Calculated properties

Crystal & Symmetry & Case & Functional & Remark & Result \\
\hline
amorphous-phase InGaZnO$_4$ & - & hydroxyl's O at interstitial H (charge +1) & HSE06 ΔSCF on r²SCAN geometries & a learned potential made the glass; without the cell's charged background, about 0.2 eV higher per unit of positive charge; some sites aren't minima in HSE06; some sites include a lasting rearrangement of the glass & O 1s core-level binding energy shift relative to the O average in the defect-free film, averaged over the 12 sites bonded to 1 In and 2 Zn 1.41 eV \\
β-gallium sesquioxide & - & complex formed by an In dopant on a Ga site and an In dopant on a Ga site, charge 0, on the Ga site with 6 O at 1.94 to 2.07 Å, atom: O with 2 Ga at 1.86 to 2.06 Å and 2 In at 2.16 to 2.20 Å, 2.2 Å from the defect & r²SCAN ΔSCF & such values missed their lab check & ΔE$_B$(O 1s) relative to the same site in the perfect lattice -0.10 eV; O 1s core-level binding energy shift relative to the average over O sites in the perfect crystal 0.01 eV; O 1s initial-state CLS vs. the equivalent site in defect-free bulk -0.07 eV; final-state contribution to the O 1s core-level shift relative to the same site in the perfect crystal -0.03 eV \\
In-Ga-Zn oxide (amorphous, 5:1:6 metal atomic ratio) & - & O atom (neighbours Zn at 1.90 Å (which has 4 O), Zn at 2.01 Å (5 O), In at 2.06 Å (5 O); 3.16 Å from the defect) at an O vacancy holding one H (charge -1; as H on metal; the missing O was bonded to 3 In and 1 Zn; nearest metals Zn at 1.7 Å, In at 1.9 Å, In at 2.7 Å, Zn at 3.1 Å and In at 3.2 Å) & r²SCAN ΔSCF & not checked against measurements; a learned potential made the glass; metals trap two of the electrons, and in HSE06 such forms are almost never as stable as charge +1; without the cell's charged background, about 0.2 eV higher per unit of positive charge & E$_B$(O 1s) − ⟨E$_B$(O 1s, defect-free film)⟩ -0.96 eV \\
GaN/SiO$_2$ heterostructure formed on the polar surfaces of GaN & - & O atom (bonded to 3 Ga at 1.96 to 2.03 Å; 0.1 Å from the defect's centre; 1.3 Å into the GaN from the interface at the Ga face (0001) of GaN) at an N vacancy (charge +1; 1.3 Å into the GaN from the interface at the Ga face (0001) of GaN) in a stack & HSE06 ΔSCF & atoms' shifts narrowly missed their lab check; one small model of the interface; atoms move off their sites; includes this model's interface dipole & O 1s XPS peak shift toward higher binding energy from the average position inside the amorphous SiO$_2$ before the defect is introduced 0.30 eV \\
amorphous In$_2$O$_3$ capped with amorphous HfO$_2$ & - & O atom (bonded to 1 Hf at 2.06 Å and 2 In at 2.08 to 2.12 Å; 2.6 Å from the defect's centre; 0.5 Å into the amorphous HfO2 from the interface) at an O vacancy with added F (charge +1; 2.3 Å into the amorphous HfO2 from the interface) in a stack & HSE06 ΔSCF & atoms' shifts narrowly missed their lab check; one small model of the interface & ΔBE (O 1s, same atom, with defect minus without) 0.59 eV \\
bare Cu(111) & - & O atom (in CO; bonded to C) of the adsorbed product of the step Ni(CO)4 → Ni(CO)3* + CO*, coverage 1.14 per nm² & RPBE ΔSCF on r²SCAN+rVV10 geometries & not checked against measurements; the product may have lower forms & O 1s BE shift (after adding the work function of the surface without adsorbates, reference: O attached to C in Ni(CO)$_4$ vapor) -4.17 eV \\
monoclinic HfO$_2$(001)/amorphous SiO$_2$ stack & - & O atom (bonded to 4 Hf at 2.08 to 2.25 Å; 2.6 Å from the defect's centre; 5.1 Å into the monoclinic HfO2 from the interface) at an O vacancy (charge -2; 5.9 Å into the monoclinic HfO2 from the interface) in a stack & PBEsol ΔSCF on HSE06 geometries & atoms' shifts narrowly missed their lab check; one small model of the interface & ΔBE (O 1s, same atom, with defect minus without) -0.27 eV; initial-state part of the defect-induced O 1s BE shift (same atom, with vs. without the defect) -0.14 eV; final-state contribution to the O 1s core-level shift relative to the same atom without the defect -0.13 eV \\
indium gallium oxide (amorphous, 2 In per 1 Ga) & - & O atom (neighbours In at 2.04 Å (which has 5 O), In at 2.15 Å (6 O), In at 2.31 Å (6 O)), defect-free, melt-quenched sample 3 & HSE06 ΔSCF on r²SCAN geometries & not checked against measurements; a learned potential made the glass & E$_B$(O 1s) − ⟨E$_B$(O 1s, defect-free film)⟩ -0.49 eV \\
α-cristobalite SiO2(101) with 4.9 F per nm² & - & O atom (bonded to C and Al, and to Si of the surface) of intact adsorbed AlMe2(OiPr), coverage 0.61 per nm² & HSE06 ΔSCF on r²SCAN+rVV10 geometries & not checked against measurements & ΔBE(O 1s) vs. O bonded to C and Al in AlMe2(OiPr)(g) 2.81 eV \\
In-Ga-Zn oxide (amorphous, 1:3:6 metal atomic ratio) & - & O atom (of those within 4 Å) whose 1s level changes most at an O vacancy (charge +2) & LAK ΔSCF on r²SCAN geometries & not checked against measurements; a learned potential made the glass; without the cell's charged background, about 0.2 eV higher per unit of positive charge; some sites aren't minima in HSE06; most sites include a lasting rearrangement of the glass & ΔE$_B$(O 1s) relative to the O average in the defect-free film (mean of 37 sites) 0.36 eV; O 1s core-level shift (CLS) from the mean O 1s BE of the defect-free film, minimum across 37 sites -0.89 eV; highest of 37 site-resolved oxygen 1s binding-energy shifts, with the oxygen mean in the defect-free film taken as zero 1.18 eV; O 1s core-level binding energy shift relative to the O average in the defect-free film, averaged over the 4 sites bonded to 2 Ga and 1 Zn 0.39 eV; O 1s core-level binding energy shift relative to the O average in the defect-free film, averaged over the 3 sites bonded to 2 Ga and 2 Zn 1.02 eV; O 1s core-level binding energy shift relative to the O average in the defect-free film, averaged over the 3 sites bonded to 1 Ga and 2 Zn -0.22 eV \\
Al$_2$O$_3$ on (0001)-oriented GaN & - & O atom (bonded to 3 Al at 1.81 to 1.88 Å; 5.4 Å from the defect's centre; 3.2 Å into the amorphous Al2O3 from the interface at the Ga face (0001) of GaN) at an O vacancy (charge 0; 1.1 Å into the amorphous Al2O3 from the interface at the Ga face (0001) of GaN) in a stack & HSE06 ΔSCF & atoms' shifts narrowly missed their lab check; one small model of the interface; the glass has partly ordered; not converged with the cell's size & O 1s XPS peak shift toward higher binding energy from the average position inside the amorphous Al$_2$O$_3$ before the defect is introduced -0.49 eV \\
HfO2/SiO2 on Si(001) & - & O atom (bonded to 2 Si at 1.60 Å with an angle of 152°; 2.6 Å from the defect's centre; 2.9 Å into the amorphous SiO2 from the SiO2/HfO2 interface nearest the channel's upper face) at interstitial O (charge 0; 1.1 Å into the amorphous SiO2 from the Si/SiO2 interface at the channel's upper face) in a stack & HSE06 ΔSCF & atoms' shifts narrowly missed their lab check; one small model of the interface; atoms move off their sites & ΔBE (O 1s, same atom, with defect minus without) -0.01 eV \\
Ge(100)-(2×1) with the dangling bond of every dimer atom saturated by one Cl & - & O atom (in O4Ru; bonded to Ru, and to 2 Ge of the surface) of reacted RuO4 (inserted into a surface bond), adsorbate coverage of 0.78 per nm² & HSE06 ΔSCF on r²SCAN+rVV10 geometries & not checked against measurements; other products may be lower & ΔBE(O 1s) vs. O bonded to Ru in RuO$_4$(g) -2.33 eV \\
gallium zinc oxide (amorphous, 5 Ga per 1 Zn) & - & O atom (neighbours Ga at 1.83 Å (which has 4 O), Ga at 1.83 Å (4 O), Ga at 1.98 Å (5 O)), defect-free, melt-quenched sample 7 & r²SCAN ΔSCF & not checked against measurements; a learned potential made the glass & E$_B$(O 1s) − ⟨E$_B$(O 1s, defect-free film)⟩ 0.34 eV \\
amorphous Al2O3 on amorphous InGa3Zn2O8 & - & O atom (bonded to 4 Al at 1.87 to 2.25 Å; 2.5 Å into the amorphous Al2O3 from the interface) in a stack & HSE06 ΔSCF & atoms' shifts narrowly missed their lab check; one small model of the interface & O 1s XPS peak shift towards higher binding energy from the average position inside the amorphous Al$_2$O$_3$ 0.99 eV \\
amorphous Al$_2$O$_3$ capped with amorphous HfO$_2$ & - & O atom (bonded to 3 Al at 1.76 to 1.83 Å; 2.5 Å from the defect's centre; 3.8 Å into the amorphous Al2O3 from the other interface) at an O vacancy (charge +2; 5.1 Å into the amorphous Al2O3 from the interface) in a stack & HSE06 ΔSCF & atoms' shifts narrowly missed their lab check; one small model of the interface; includes a wider rearrangement of the stack & O 1s XPS peak shift toward higher binding energy from the average position inside the amorphous Al$_2$O$_3$ before the defect is introduced 0.51 eV \\
cubic diindium trioxide & - & complex formed by the O self-interstitial and a Mo dopant on an In site, charge +1, on the In site with 6 O at 2.13 to 2.23 Å, atom: O with 1 Mo at 1.80 Å, 2 In at 2.22 to 2.35 Å and 1 O at 2.32 Å, part of the defect & r²SCAN ΔSCF & such values missed their lab check & ΔBE(O 1s) vs. defect-free bulk 0.51 eV; initial-state contribution to the O 1s core-level shift relative to the perfect crystal 0.89 eV; screening contribution to the O 1s binding-energy shift with respect to the pristine crystal -0.38 eV \\
unfunctionalized (0001) face of hexagonal La$_2$O$_3$ & - & O atom (in OH; bonded to H, and to 3 La of the surface; donating an H bond to O) of reacted H2O2 (split into 2 × OH (on La)), adsorbate coverage of 0.83 per nm² & HSE06 ΔSCF on r²SCAN+rVV10 geometries & not checked against measurements; other products may be lower; a little less sure, as it converged slowly & O 1s core-level shift (CLS) referenced to the O with H and O as bonded neighbors in isolated gas-phase H$_2$O$_2$ -5.76 eV \\
clean AlN(10$\bar{1}$0) & - & O atom (in C5H2F5O2; bonded to H and C, and to Al of the surface; donating an H bond to O) of reacted hexafluoroacetylacetone (enol) (split into C5H2F5O2 (on Al and N) and F (on Al)), adsorbate coverage of 1.08 per nm² & r²SCAN ΔSCF on r²SCAN+rVV10 geometries & not checked against measurements; other products may be lower & oxygen 1s core-level binding-energy shift relative to O bonded to H and C in gaseous Hhfac -1.02 eV; initial-state part of the O 1s shift (relative to O bonded to H and C in gaseous Hhfac) 0.14 eV; final-state (screening) part of the O 1s shift (relative to O bonded to H and C in gaseous Hhfac) -1.16 eV \\
clean (1$\bar{1}$02)-oriented α-Al$_2$O$_3$ surface & - & O atom (bonded to H and C, and to Al of the surface; donating an H bond to O) of intact adsorbed MeOH, adsorbate coverage of 0.82 per nm² & PBEsol ΔSCF on r²SCAN+rVV10 geometries & not checked against measurements & O 1s BE shift from O bonded to H and C in methanol vapor -0.47 eV \\
bare 4H-polytype SiC(11$\bar{2}$0) & - & O atom (in C5H7O2; bonded to C, and to Si of the surface; one of 2 alike) of reacted acetylacetone (enol) (split into C5H7O2 (on C and Si) and H (on C)), adsorbate coverage of 0.93 per nm² & r²SCAN ΔSCF on r²SCAN+rVV10 geometries & not checked against measurements; other products may be lower & shift in oxygen 1s binding energy from that of oxygen bonded to carbon in acetylacetone vapor -0.45 eV; initial-state part of the O 1s shift (relative to O bonded to C in gaseous Hacac) 0.90 eV; final-state (screening) contribution to the O 1s core-level binding-energy shift relative to O bonded to C in gaseous Hacac -1.35 eV \\
film of SiO$_2$ on (001) Si$_{0.5}$Ge$_{0.5}$ fully strained to Si & - & O atom (bonded to 2 Si at 1.63 to 1.64 Å with an angle of 134°; 4.0 Å from the defect's centre; 2.6 Å into the amorphous SiO2 from the interface) at an O vacancy (charge 0; 5.6 Å into the amorphous SiO2 from the interface) in a stack & PBEsol ΔSCF on HSE06 geometries & atoms' shifts narrowly missed their lab check; one small model of the interface; the alloy is an ordered stand-in & ΔBE (O 1s, same atom, with defect minus without) 0.04 eV; initial-state part of the defect-induced O 1s BE shift (same atom, with vs. without the defect) 0.08 eV; final-state contribution to the O 1s core-level shift relative to the same atom without the defect -0.04 eV \\
In-Ga-Zn oxide (amorphous, 2:1:2 metal atomic ratio) & - & O atom (of a hydroxyl; neighbours Ga at 1.82 Å (which has 4 O), Zn at 1.99 Å (4 O); H at 1.000 Å; 1.0 Å from the defect) at interstitial H (charge -1; as a hydroxyl; nearest metals Ga at 2.3 Å, Zn at 2.4 Å, In at 2.9 Å, Zn at 3.1 Å and In at 3.3 Å) & LAK ΔSCF on r²SCAN geometries & a learned potential made the glass; the structure isn't a minimum in HSE06; metals trap two of the electrons, and in HSE06 such forms are almost never as stable as charge +1; includes a lasting rearrangement of the glass; without the cell's charged background, about 0.2 eV higher per unit of positive charge & E$_B$(O 1s) − ⟨E$_B$(O 1s, defect-free film)⟩ 1.31 eV \\
In-Ga-Zn oxide (amorphous, 3:2:1 metal atomic ratio) & - & O atom (of a hydroxyl; neighbours Ga at 2.04 Å (which has 5 O), In at 2.19 Å (6 O), In at 2.27 Å (4 O); H at 0.983 Å; 0.98 Å from the defect) at interstitial H (charge -1; as a hydroxyl; nearest metals Ga at 2.5 Å, Ga at 2.6 Å, Ga at 2.6 Å, In at 2.8 Å and In at 2.8 Å) & HSE06 ΔSCF on r²SCAN geometries & a learned potential made the glass; it may ionize in a larger cell; metals trap two of the electrons, and in HSE06 such forms are almost never as stable as charge +1; includes a lasting rearrangement of the glass; without the cell's charged background, about 0.2 eV higher per unit of positive charge & E$_B$(O 1s) − ⟨E$_B$(O 1s, defect-free film)⟩ 1.73 eV \\
amorphous In-Ga-Zn oxide (In:Ga:Zn = 2:1:1) & - & O atom (of a hydroxyl; neighbours Zn at 2.08 Å (which has 4 O), In at 2.17 Å (6 O), Zn at 2.21 Å (6 O); H at 0.972 Å; 0.97 Å from the defect) at interstitial H (charge +1; as a hydroxyl; nearest metals Zn at 2.5 Å, In at 2.6 Å, Zn at 2.7 Å, Ga at 2.9 Å and Zn at 2.9 Å) & r²SCAN ΔSCF & a learned potential made the glass; includes a lasting rearrangement of the glass; without the cell's charged background, about 0.2 eV higher per unit of positive charge & E$_B$(O 1s) − ⟨E$_B$(O 1s, defect-free film)⟩ 1.82 eV \\
pristine molybdenum (110) substrate & - & O atom (bonded to C and Si, and to Mo of the surface; one of 2 alike) of intact adsorbed (3-aminopropyl)triethoxysilane, adsorbate coverage of 0.65 per nm² & RPBE ΔSCF on r²SCAN+rVV10 geometries & not checked against measurements & core-level O 1s binding-energy shift (relative to O bonded to C and Si in gaseous APTES, after adding the adsorbate-free surface's work function) 0.24 eV \\
amorphous HfO2 on amorphous In3GaZn2O8 & - & O atom (bonded to 1 H at 0.99 Å, 1 Zn at 2.17 Å, 1 In at 2.18 Å and 1 Hf at 2.28 Å; bonded to the added H; 0.5 Å into the amorphous In3GaZn2O8 from the interface) at an O vacancy with added 2 H (charge +2; 0.4 Å into the amorphous In3GaZn2O8 from the interface) in a stack & PBEsol ΔSCF on HSE06 geometries & atoms' shifts narrowly missed their lab check; one small model of the interface & O 1s XPS peak shift toward higher binding energy from the average position inside the amorphous In$_3$GaZn$_2$O$_8$ before the defect is introduced 1.85 eV; initial-state component of the O 1s binding-energy shift, referenced to the average peak position inside the pristine a-In$_3$GaZn$_2$O$_8$ 1.30 eV; O 1s CLS, screening part (ref. mean line inside defect-free a-In$_3$GaZn$_2$O$_8$) 0.55 eV \\
monoclinic ZrO2 & P21/c & La on Zr's site next to a vacancy of O, charge -1, on the O site with 3 Zr at 2.05 to 2.16 Å, atom: O with 2 Zr at 1.99 to 2.10 Å and 1 La at 2.25 Å, 2.3 Å from the defect & PBEsol ΔSCF on r²SCAN geometries & such values missed their lab check & ΔE$_B$(O 1s) relative to the same site in the perfect lattice -0.47 eV; O 1s core-level binding energy shift relative to the average over O sites in the perfect crystal -0.69 eV \\
hydroxylated rutile SnO$_2$(110) (OH_t 4.7 nm⁻², OH_br 4.7 nm⁻²) & - & O atom (in HO2; bonded to O, and to Sn of the surface; accepting an H bond from O) of the adsorbed product of the step OH* + H2O2 → OOH* + H2O, adsorbate coverage of 0.78 per nm² & r²SCAN ΔSCF on r²SCAN+rVV10 geometries & not checked against measurements; the product may have lower forms & O 1s core-level shift (CLS) referenced to the O with H and O as bonded neighbors in isolated gas-phase H$_2$O$_2$ -3.56 eV; initial-state contribution to the O 1s core-level shift relative to O bonded to H and O in gaseous H$_2$O$_2$ -0.63 eV; O 1s CLS final-state component relative to gas-phase H$_2$O$_2$ O bound to H and O -2.93 eV \\
amorphous Al2O3 between TaN(001) electrodes with 4.8 more O per nm² & - & O atom (bonded to 1 Si at 1.69 Å, 1 Al at 1.84 Å and 1 Ta at 2.23 Å; bonded to the added Si; 2.1 Å into the amorphous Al2O3 from the electrode's outer plane) at Si on Al's site (2.9 Å into the amorphous Al2O3 from the electrode's outer plane) in a stack & r²SCAN ΔSCF & atoms' shifts narrowly missed their lab check; one small model of the interface; the stack has a lower, rebuilt form; the shift's zero is unsure by a few tenths of an eV & O 1s XPS peak shift toward higher binding energy relative to the mean line of defect-free a-Al$_2$O$_3$ at 3–5.5 Å from the metal 0.56 eV \\
amorphous Al$_2$O$_3$ capped with amorphous ZrO$_2$ & - & O atom (bonded to 3 Al at 1.80 to 1.85 Å; 4.0 Å from the defect's centre; 2.8 Å into the amorphous Al2O3 from the interface) at an O vacancy (charge +2; 0.5 Å into the amorphous Al2O3 from the interface) in a stack & HSE06 ΔSCF & atoms' shifts narrowly missed their lab check; one small model of the interface; includes a wider rearrangement of the stack; not converged with the cell's size & ΔBE (O 1s, same atom, with defect minus without) 0.63 eV \\
amorphous Si$_3$N$_4$ with areal densities of 4.3 × 10¹⁴ NH$_2$/cm² and 4.3 × 10¹⁴ NH/cm² & - & O atom (in a molecule with no bond to the surface; bonded to H and C; donating an H bond to O) of intact adsorbed hexafluoroacetylacetone (enol), adsorbate coverage of 0.86 per nm² & PBEsol ΔSCF on r²SCAN+rVV10 geometries & not checked against measurements; one small patch, and a learned potential made the glass; the surface is metastable, as it has a lower form; at best metastable, as a reacted form is lower; less sure, as electrons probably drifted into a level that the hole pulls down; a charge-transfer final state, so the main line may lie higher & oxygen 1s core-level binding-energy shift relative to O bonded to H and C in gaseous Hhfac -2.30 eV \\